First-principles data

| Formula | System | Theory | Remark | Harmonic normal-mode frequency [cm-1] |
|---|---|---|---|---|
| Q³ α-cristobalite SiO2(101) surface (4.9 SiOH nm⁻²) | band of the bend of OH bonded to Si (one mode per cell) at the reacting site after the step O-HfCl(OH)2* + H2O → O-Hf(OH)3* + HCl (earlier: HfCl4 binds at O-H and loses Cl as HCl, then H2O replaces the grafted group's Cl with OH, releasing HCl (twice)), slab model with a cell area of 1.6 nm² | rev-vdW-DF2 | such values missed their lab check in r2SCAN+rVV10; the product may have lower forms | 1073 |